Computed values

Task: estimate the DFT-PBEsol result for the (001) surface of Ti6CrGa5 [Immm] (6.0 Å film) (remark: doubtful).
Answer: magnetic moment per atom 0.0 μ_B/atom

Q: What does HSE12s give for the (100) surface of TiFe2Al5 [I4/mmm] (3.9 Å film)?
A: The magnetic moment per atom is 0.8 μ_B/atom.

Q: What does DFT-r2SCAN give for a (010)-cut slab of intermetallic FePd5 (about 11 Å thick, with Cu for the outermost Pd)?
A: The magnetic moment per atom is 0.7 μ_B/atom.

Task: estimate the WC result for a (001)-oriented intermetallic MnFe2 surface [Fmmm] (17.9 Å film).
Answer: magnetic moment per atom 1.7 μ_B/atom

Task: estimate the DFT-r2SCAN result for the (11-20) surface plane of molybdenum manganese gallium carbide (Mo3MnGa2C2) [P3m1] (7.5 Å film).
Answer: magnetic moment per atom 0.4 μ_B/atom

Task: estimate the DFT-PBEsol result for a (001)-oriented intermetallic Ti6CoCu5 surface [C2/m] (18.9 Å film).
Answer: magnetic moment per atom 0.2 μ_B/atom

Q: What does GAM give for a (110)-oriented intermetallic CoPdZn2 surface [P4/mmm] (8.2 Å film)?
A: The magnetic moment per atom is 0.4 μ_B/atom.

Q: What does HISS give for NiGeO3 [R-3]?
A: The magnetic moment per atom is 0.4 μ_B/atom.

Task: estimate the DFT (LDA) result for barium cobalt vanadium oxide (Ba2CoVO6) [Fm-3m] (remark: doubtful: the run may have ended in a false, metastable or unconverged electronic or spin state).
Answer: magnetic moment per atom 0.2 μ_B/atom

Task: estimate the WC result for a (001)-oriented vanadium(III) oxyfluoride surface [P41212] (9.1 Å film).
Answer: magnetic moment per atom 0.7 μ_B/atom

Task: estimate the DFT-HSE06 result for the (001) surface plane of lanthanum iron carbide (La3FeC3) [Cmcm] (13.6 Å film).
Answer: magnetic moment per atom 0.3 μ_B/atom

Task: estimate the DFT-r2SCAN result for a (010)-cut slab of intermetallic Fe2CoPt3 (about 11 Å thick ({110} on the underlying tetragonal axes), with Ru for the outermost Fe).
Answer: magnetic moment per atom 1.5 μ_B/atom

Task: estimate the DFT-r2SCAN result for MnNi2Al3 [P4/mmm].
Answer: magnetic moment per atom 0.4 μ_B/atom

Task: estimate the BLYP result for the (100) surface plane of lanthanum iron iridium silicide (LaFeIrSi2) [I-4m2] (12.2 Å film) (remark: doubtful).
Answer: magnetic moment per atom 0.2 μ_B/atom

Task: estimate the DFT-r2SCAN result for WCo8 [I4/mmm].
Answer: magnetic moment per atom 1.4 μ_B/atom

Q: What does GAM give for a (001)-oriented intermetallic CoAg2Cu2 surface [I4/mmm] (9.0 Å film)?
A: The magnetic moment per atom is 0.4 μ_B/atom.